Simulation summary

Calculations on Ca2CuZn3 [R-3m] with HSE06 yield a heat of formation of -0.19 eV atom⁻¹.
Calculations on FeNiAs [P-62m] with PBEsol+SOC (remark: not the ground state) yield a density of states within about 0.4 eV of the Fermi energy of 0.925 states/eV per atom, a largest on-site spin moment of 2.258 μ_B and a maximum on-site orbital magnetic moment (absolute value) of 0.068 μ_B.